DFT results

Within r2SCAN+SOC, an Ag-for-Au substitution (AgAu) (next to 2 Ni and 6 Sn) in Ni2Au3CuSn6 [#162] (on 1 of 9 sublattice sites) is found to have an average DOS within approximately ±0.4 eV of the Fermi level of 0.386 states/eV per atom.
A Li-for-Cu substitution (LiCu) in TaIrCu4 [#216] (on 1 of 16 sublattice sites) was studied in DFT (r2SCAN), where its average DOS within approximately ±0.4 eV of the Fermi level equals 0.301 states/eV per atom.